Simulation summary

HISS predicts that one added water molecule (whole or as two hydroxyls) in amorphous In-Ga-Zn oxide (In:Ga:Zn = 1:4:1) (mean over sites beside voids) (remark: a learned potential made the glass; not checked against measurements, and a related check on crystals missed) has a total energy of the two-hydroxyl configuration minus that of the molecular configuration of -0.33 eV.